First-principles data

Formula & Theory & Remark & Result \\
\hline
amorphous As39Si14S28.7Se18.3 & a learned potential & - & mass density ρ$_{m}$ 3.166 g/cm^3; atomic number density 33.557 atoms/nm³; ⟨r⟩ 2.677 \\
a-(BaO)$_{0.106}$(Bi$_{2}$O$_{3}$)$_{0.423}$(SiO$_{2}$)$_{0.471}$ & r2SCAN+rVV10 & a learned potential made the glass & material density 6.59 g/cm^3 \\
amorphous Co$_{51}$B$_{25}$Cr$_{16}$Al$_{8}$ alloy & DFT-r2SCAN & a learned potential made the glass & material density 7.20 g/cm^3 \\
amorphous Co$_{63}$Nb$_{20}$Ta$_{10}$Fe$_{7}$ alloy & DFT-r2SCAN & a learned potential made the glass & material density 9.950 g/cm^3; ⟨CN⟩ 12.42; mean bond length 2.647 Å; formation energy relative to the pure elements 0.065 eV per atom \\
a-Mg$_{0.5}$Si$_{0.4}$Ta$_{0.1}$O$_{x}$N$_{y}$ (N/(N+O) = 0.35) & a learned potential & - & mass density ρ$_{m}$ 3.646 g/cm^3; atomic number density 82.612 atoms/nm³; average cation coordination number 4.533 \\
a-Te$_{45}$Sb$_{25}$Se$_{25}$As$_{5}$ & r2SCAN+rVV10 & a learned potential made the glass & material density 5.52 g/cm^3 \\
a-Si$_{0.79}$Al$_{0.21}$O$_{x}$N$_{y}$ (N/(N+O) = 0.34) & a learned potential & - & mass density ρ$_{m}$ 2.631 g/cm^3; atomic number density 78.796 atoms/nm³; average cation coordination number 4.033 \\
amorphous Al51Si21Li16Zn12 oxide & r2SCAN+rVV10 & a learned potential made the glass & material density 3.006 g/cm^3; elastic modulus (E) 104.331 GPa; average cation coordination number 4.171; mean bond length 1.815 Å; formation energy relative to the pure elements -2.902 eV per atom \\